## ordered Hg0.25Zn0.75S (space group P3m1, No. 156), (11-20) face, slab thickness = 9.6 Å
PET-OMAD-S (machine-learned potential) results
surface energy: 0.34 J/m²

## Ba1 Cu1 Sn1 (space group C2/m, No. 12), (010) face, slab thickness = 8.7 Å
DFT (r2SCAN) results
surface energy: 0.87 J/m²

## Cu1 Hf1 Pd1 (space group I4mm, No. 107), (100) face, slab thickness = 8.4 Å
hybrid DFT (HSE06) results
remark: doubtful: it includes the strain energy of another functional's geometry
surface energy: 2.30 J/m²

## Ag1 Hf1 Zr2 (space group P4/mmm, No. 123), (110) face, slab thickness = 4.4 Å
r²SCAN+D3(BJ)-ATM results
surface energy: 1.80 J/m²

## Al6 Cu1 Ni1 Pt2 (space group Cm, No. 8), (010) face, slab thickness = 6.2 Å
hybrid DFT (HSE06) results
remark: doubtful: it includes the strain energy of another functional's geometry
surface energy: 1.55 J/m²

## lunar caustic (space group P21212, No. 18), (001) face, slab thickness = 5.1 Å
DFT (LDA) results
remark: doubtful: it includes the strain energy of another functional's geometry
surface energy: 0.32 J/m²

## Ta2VMo3 (space group P4/mmm), (101) surface, 11.9 Å film
HSEsol results
remark: doubtful: it includes the strain energy of another functional's geometry
surface energy: 3.53 J/m²

## Ag2 Au6 In1 (space group C2/m, No. 12), (010) face, slab thickness = 6.3 Å
DFT-PBEsol results
surface energy: 1.07 J/m²

## ordered MgSn0.5Si0.5As2 (space group I-4, No. 82), (100) face, slab thickness = 6.0 Å
hybrid DFT (HSE06) results
surface energy: 0.63 J/m²

## C3 Hf6 N2 O1 (space group C2/m, No. 12), (100) face, slab thickness = 6.8 Å
r²SCAN+rVV10 results
surface energy: 2.36 J/m²

## Au5 Cu6 Mn1 (space group Immm, No. 71), (001) face, slab thickness = 5.9 Å
hybrid DFT (HSE06) results
remark: doubtful: it includes the strain energy of another functional's geometry
surface energy: 1.14 J/m²

## Cl6 La1 Na3 (space group R-3, No. 148), (11-20) face, slab thickness = 7.0 Å
DFT-PBEsol results
surface energy: 0.15 J/m²